DFT results

| crystal | symmetry | case | functional | remark | orientationally averaged effective hole mass (harmonic average) [m₀] |
|---|---|---|---|---|---|
| In$_2$PAs | P3m1, #156 | - | DFT-r2SCAN | - | 0.080 |
| In2Al3As5 | C2 | -1% biaxial strain in the (001) plane | PBE+D3(BJ) | - | 0.149 |
| NaK$_5$Se$_3$ | P$\bar{6}$2m, #189 | on the lattice of K5AgSe3 | PBE+D3 | - | 1.294 |
| AlInO$_3$ | R32, #155 | +1% biaxial strain in the (0001) plane | DFT-r2SCAN | doubtful | 1.753 |